Q: What does DFT-PBE give for the (0001) surface of TaGeSi (P3212) (11.1 Å film)?
A: The work function is 4.49 eV.

Task: estimate the MACE-MPA-0 (machine-learned potential) result for P_As in chalcopyrite ZnGeAs2 (on 1 of 16 sublattice sites).
Answer: substitutional energy -0.08 eV

Q: What does SevenNet-0 (machine-learned potential) give for the (100) facet of IrCuAl4 (I422, #97) (d_slab = 12.1 Å)?
A: The surface energy σ is 1.18 J/m².

Q: What does PW91 give for I_Te in PdTeSe (P3m1, #156) (dopant: I, 16.7%)?
A: The density of states within about 0.4 eV of the Fermi energy is 0.462 states/eV per atom.

Task: estimate the DFT (r2SCAN) result for V_Nb^0 (site 2 of 2) in LaYNb2O8 (C2, #5) (vs. pure elements, 24 atoms/cell).
Answer: E_form 17.49 eV

Task: estimate the DFT-PBE result for Ga substituting for Si (site 3 of 5) in Si5C2Ge3 (Cm) (1 in 15).
Answer: a-axis lattice constant 6.216 angstrom, cell length b 3.589 angstrom, c 15.31 angstrom, average bond length at the dopant site (4 nearest neighbors) 2.362 angstrom and lattice volume change on a per-atom basis 0.263 %

Q: What does PBEsol+D3 give for the (11-20) facet of Ga2Al3AsSb4 (R3m, #160) (d_slab = 4.3 Å)?
A: The calculated bandgap is 1.39 eV.

Q: What does DFT (LDA) give for a two-dimensional crystal of Ge2P2Te (P-3m1, #164) (2 layers thick)?
A: The work function is 5.09 eV.

Task: estimate the DFT (r2SCAN) result for TiAlSi (Fdd2, #43).
Answer: density of states within about 0.4 eV of the Fermi energy 0.699 states/eV per atom

Task: estimate the DFT-PBEsol result for a neutral Ru vacancy in HfRu (Cmmm) (under -2% of biaxial strain in the (110) plane, 32-atom cell, Ru-rich).
Answer: E_form 2.29 eV

Task: estimate the DFT (r2SCAN) result for the (100) surface of Zn4Se2TeS (I-42m) (5.7 Å film).
Answer: calculated smallest valence-to-conduction band gap at the same k-point 2.539 eV

Q: What does DFT (r2SCAN) give for the (0001) facet of 4H hexagonal Ag (d_slab = 16.9 Å)?
A: The work function is 4.36 eV.
In the lab, Ag (phase not stated) shows a work function of 4.46 eV (average of literature values).

Q: What does DFT-PBE give for MgZr2O5 (Cmcm, #63) (remark: doubtful: it includes the strain energy of another functional's geometry)?
A: The ΔHf is -3.20 eV per atom.

Task: estimate the DFT-PBE result for ZrTiO4 (I41/a).
Answer: D_calc 5.115 g/cm3, nearest-neighbor distance averaged over all atoms 1.905 angstrom, a-axis lattice constant 4.992 angstrom, c 10.58 angstrom, average bond length from Zr to its 4 closest atoms 2.154 angstrom and average bond length from Ti to its 4 closest atoms 1.855 angstrom
When ZrTiO4 (orthorhombic, Pbcn) is measured, the density is 5.15 g/cm³ (theoretical density from unit cell).

Task: estimate the HSE06@PBE result for KSrCl3 (P4/mbm, #127).
Answer: calculated bandgap 6.04 eV

Task: estimate the DFT (LDA) result for the (11-20) surface of YScO3 (R3c) (8.3 Å film).
Answer: calculated smallest valence-to-conduction band gap at the same k-point 3.527 eV